DFT results

Formula, Symmetry, Functional, Remark, Magnetic moment per atom [μB per atom]
ThIrP, P3m1, r2SCAN, -, 0.00
K₂MoO₃Se, C2/m, r2SCAN+rVV10, -, 0.00
Ti₂IrB₂, Cmmm, r2SCAN, -, 0.00
La₃SnB, Pm3̄m, r2SCAN+rVV10, -, 0.00
Li₂SiP₂, I4̄2d, r2SCAN+rVV10, -, 0.00
NaMgN, P4/nmm, rev-vdW-DF2, -, 0.00
BaTbFe₂O₅, Pmma, r2SCAN, 4f moments left out, 0.00
chromium thiochloride, I4₁md, r2SCAN+rVV10, -, 1.00